monoclinic CuSn2 in C2/m, no. 12
functional: PBEsol
ρ_calc: 8.208 g/cm³
average nearest-neighbor distance: 2.797 Å
a-axis lattice constant: 5.386 Å
unit-cell edge length b: 9.452 Å
unit-cell edge length c: 5.464 Å
interaxial angle β in the conventional cell: 118.9 °